Simulation summary

Compound	System	Method	Remark	EB(Al 2p3/2) (adsorbate-free surface E_vac = 0, calibrated to one experimental line) [eV]
clean AlN(10-10)	surface Al atom (bonded to 3 N, and to F of the adsorbate; 0.1 Å below the adsorbate-free surface's top heavy atom) beside intact adsorbed octafluorocyclobutane, coverage = 1.08/nm2	PBEsol ΔSCF on r2SCAN+rVV10 geometries	its lab check passed, but had no case like this; its calibration, in a metal, may not carry over	78.33
bare (0001) surface of α-Al2O3	surface Al atom (bonded to 3 O, and to Cl of the adsorbate; 0.4 Å above the adsorbate-free surface's top heavy atom; one of 2 alike) beside intact adsorbed AlMeCl2, coverage = 0.73/nm2	PBEsol ΔSCF on r2SCAN+rVV10 geometries	its lab check passed, but had no case like this; its calibration, in a metal, may not carry over	78.94